First-principles data

Ca3Ga2O6 [I4/mmm, tetragonal], uniaxial strain ∥ [100]: -2%; SCAN; E_strain 0.936 meV atom⁻¹; uniaxial normal stress (compression negative) -1.126 GPa
CrIr3 [P63/mmc, hexagonal], +2.25% strain along [0001], no Poisson relaxation; GGA-PBEsol; E_strain 13.16 meV atom⁻¹; uniaxial normal stress (compression negative) 13.81 GPa
inverse spinel dimagnesium titanate [Imma, orthorhombic], (010) biaxial strain, ε = +1.5%; rigid-ion Morse (force field); E_strain 4.386 meV atom⁻¹; mean in-plane stress (negative in compression) 4.173 GPa
Ba2BiTaO6 [C2/m], +3% biaxial strain in the (010) plane; HSE (remark: doubtful: two programs disagree under PBEsol); E_strain 19.59 meV atom⁻¹
UPt2In [I4/mmm], +3% biaxial strain in the (001) plane, other dimensions held; MACE-MPA-0 (machine-learned potential); E_strain 28.36 meV atom⁻¹; mean in-plane stress (negative in compression) 6.979 GPa
Cs2NiRh2S4 [Cmme, orthorhombic], (001) biaxial strain, ε = -1.6%; r²SCAN; E_strain 2.902 meV atom⁻¹; mean in-plane stress (negative in compression) -1.052 GPa
As5Bi3Te6 [Pm, monoclinic], (001) biaxial strain, ε = -1%; r²SCAN; E_strain 1.266 meV atom⁻¹; mean in-plane stress (negative in compression) -0.656 GPa
AgCdCuGeSe2Te2 [P1, triclinic], uniaxial strain ∥ [010]: +1%; GGA-PBEsol; E_strain 0.232 meV atom⁻¹; uniaxial normal stress (compression negative) 0.300 GPa
TiNiZn5 [P4/mmm], +0.8% biaxial strain in the (001) plane; r²SCAN (remark: doubtful); E_strain 0.362 meV atom⁻¹
CoCu2Pt2 [P-3m1, trigonal], uniaxial strain ∥ [0001]: -1.2%; EAM (force field); E_strain 1.065 meV atom⁻¹; uniaxial normal stress (compression negative) -2.279 GPa
Mn2Ta4VW [P4/mmm, tetragonal], (001) biaxial strain, ε = +3%; PET-MAD-S 1.6 (machine-learned potential); E_strain 37.45 meV atom⁻¹; mean in-plane stress (negative in compression) 12.35 GPa
L12 Co3Ta [Pm-3m, cubic], +3% strain along [111], no Poisson relaxation; EAM (force field); E_strain 12.55 meV atom⁻¹; uniaxial normal stress (compression negative) 10.62 GPa
Hf2N4TiZr [C2/m, monoclinic], uniaxial strain ∥ [100]: +2%; MACE-MPA-0 (machine-learned potential); E_strain 4.292 meV atom⁻¹; uniaxial normal stress (compression negative) 6.068 GPa
La4SiGeBr4 [P2/m], +3.6% shear strain between [100] and [010]; r2SCAN+D3(BJ); E_strain 3.357 meV atom⁻¹; stress in shear 0.886 GPa
SrCuSeF [P4/nmm], +1.5% biaxial strain in the (001) plane; LDA; E_strain 2.523 meV atom⁻¹; mean in-plane stress (negative in compression) 1.611 GPa
CaGa4O7 [C2/c, monoclinic], uniaxial strain ∥ [100]: +2.4%; r²SCAN; E_strain 2.285 meV atom⁻¹; uniaxial normal stress (compression negative) 2.253 GPa
Nb5V2 [I4/mmm, tetragonal], (001) biaxial strain, ε = -3.6%; r²SCAN; E_strain 38.12 meV atom⁻¹; mean in-plane stress (negative in compression) -10.02 GPa
Fe2Ni3Pd3 [Pm, monoclinic], +1.5% (001) biaxial strain, out-of-plane dimension fixed; GGA-PBEsol (remark: doubtful); E_strain 7.663 meV atom⁻¹
C16H24Cl2N2O4 [P-1], +2% biaxial strain in the (001) plane, other dimensions held; rVV10; E_strain 0.767 meV atom⁻¹; mean in-plane stress (negative in compression) 0.649 GPa
Ge6Se5Te [C2/m], +1% uniaxial strain along [010], other dimensions held; BEEF-vdW; E_strain 0.622 meV atom⁻¹; uniaxial normal stress (compression negative) 0.860 GPa
α-Ga4GeO8, uniaxial strain ∥ [010]: -1.5%; MACE-MPA-0 (machine-learned potential); E_strain 2.073 meV atom⁻¹; uniaxial normal stress (compression negative) -3.977 GPa
Y2Pt3PdAl2 [P3m1], -1.5% uniaxial strain along [0001], other dimensions held; MACE-MPA-0 (machine-learned potential); E_strain 2.369 meV atom⁻¹; uniaxial normal stress (compression negative) -2.673 GPa
C2GeSi3 [Cm, monoclinic], +1.5% (001) biaxial strain, out-of-plane dimension fixed; SevenNet-l3i5 (machine-learned potential); E_strain 4.909 meV atom⁻¹; mean in-plane stress (negative in compression) 3.730 GPa
Co4Fe5Pt [P4/mmm, tetragonal], +3.6% strain along [001], no Poisson relaxation; EAM (force field) (remark: doubtful: it relaxed to a cell whose proportions differ from the given one's by over 8%); E_strain 10.35 meV atom⁻¹; uniaxial normal stress (compression negative) 7.720 GPa
CdCs4H2Sb2Zn [Pm, monoclinic], uniaxial strain ∥ [001]: -0.5%; GGA-PBEsol; E_strain 0.048 meV atom⁻¹; uniaxial normal stress (compression negative) -0.060 GPa
Ru3Ir4Co [Amm2], +1.5% uniaxial strain along [100]; MACE-MPA-0 (machine-learned potential); E_strain 4.074 meV atom⁻¹; uniaxial normal stress (compression negative) 6.284 GPa
germanium disulphide [I-42d, tetragonal], uniaxial strain ∥ [001]: -1.5%; GGA-PBEsol; E_strain 0.239 meV atom⁻¹; uniaxial normal stress (compression negative) -0.178 GPa
Ga2Hf3Ni4Sb2Zr [C2, monoclinic], uniaxial strain ∥ [001]: +1.2%; r²SCAN; E_strain 1.655 meV atom⁻¹; uniaxial normal stress (compression negative) 2.550 GPa
Al2Ga3In2P7 [R3m, rhombohedral], uniaxial strain ∥ [1-100]: +1.5%; MACE-MPA-0 (machine-learned potential); E_strain 1.614 meV atom⁻¹; uniaxial normal stress (compression negative) 1.542 GPa
nickel trialuminide [Pmmm, orthorhombic], (001) biaxial strain, ε = +1.6%; r²SCAN (remark: doubtful); E_strain 2.640 meV atom⁻¹
KLaSn2O6 [P4/mmm], -1.2% uniaxial strain along [100]; MACE-MPA-0 (machine-learned potential); E_strain 1.487 meV atom⁻¹; uniaxial normal stress (compression negative) -2.911 GPa
BrI2Pt [C2/c, monoclinic], (001) biaxial strain, ε = +2%; r²SCAN; E_strain 1.609 meV atom⁻¹; mean in-plane stress (negative in compression) 0.392 GPa